When an ultrathin sheet of TiSSe in #156 (2 layers) is calculated with revPBE, the density of states within about 0.2 eV of the Fermi level is 0.236 states/eV per atom.

When a (1 0 0)-oriented surface of LaGeSn in #119 (4.3 Å film) is calculated with LDA, the density of states within about 0.2 eV of the Fermi level is 0.673 states/eV per atom.

We ran PBE on a (11-20)-oriented surface of Nb2SC MAX phase (8.2 Å film) and found that its density of states within about 0.2 eV of the Fermi level is 0.523 states/eV per atom.

We ran PBEsol on the (001) surface of HfCuGe in I4/mmm (6.7 Å film) and found that its density of states within about 0.2 eV of the Fermi level is 0.363 states/eV per atom.

When an ultrathin sheet of WTe2 in #31 (2 layers) is calculated with rev-vdW-DF2, the density of states within about 0.2 eV of the Fermi level is 0.182 states/eV per atom.

When an ultrathin sheet of La2PI2 in #164 (2 layers) is calculated with PBE+D3(BJ), the density of states within about 0.2 eV of the Fermi level is 0.366 states/eV per atom.

When a (0001)-oriented surface of rhombohedral Sb (7.4 Å film) is calculated with PBE+D4, the density of states within about 0.2 eV of the Fermi level is 0.072 states/eV per atom.

We ran PBE on a (0 0 1)-oriented surface of FeAgAs in #129 (18.3 Å film) (remark: doubtful) and found that its density of states within about 0.2 eV of the Fermi level is 0.493 states/eV per atom.

We ran PBEsol on a (10-10)-oriented surface of ZrN in #194 (5.5 Å film) and found that its density of states within about 0.2 eV of the Fermi level is 0.306 states/eV per atom.

When the (001) surface of CoCu3 in Cmcm (3.5 Å film) is calculated with PBEsol, the density of states within about 0.2 eV of the Fermi level is 1.106 states/eV per atom, the spin polarisation near the Fermi level is -67.75 % and the largest spin moment on one atom is 1.647 μB.

We ran PBEsol on a (10-10)-oriented surface of AlW2N in #194 (12.3 Å film) and found that its density of states within about 0.2 eV of the Fermi level is 0.511 states/eV per atom.

We ran r2SCAN+rVV10 on a (0 1 0)-oriented surface of WNbSi4 in #65 (8.0 Å film) and found that its density of states within about 0.2 eV of the Fermi level is 0.382 states/eV per atom.

We ran PBEsol on 1H-AlCaSi in #187 and found that its density of states within about 0.2 eV of the Fermi level is 0.354 states/eV per atom and its mean Fermi velocity is 6.491 10⁵ m/s.

When a (11-20)-oriented surface of NiPdCo2 in #166 (5.1 Å film) is calculated with PBEsol, the density of states within about 0.2 eV of the Fermi level is 1.354 states/eV per atom, the spin polarisation near the Fermi level is -66.86 % and the largest spin moment on one atom is 1.894 μB.

When a (11-20)-oriented surface of MoWNb in #156 (11.2 Å film) is calculated with PBE, the density of states within about 0.2 eV of the Fermi level is 0.708 states/eV per atom.

We ran PBEsol on a (001) film of CaAg (about 14 Å thick, with Zn for the outermost Ag) and found that its density of states within about 0.2 eV of the Fermi level is 0.711 states/eV per atom.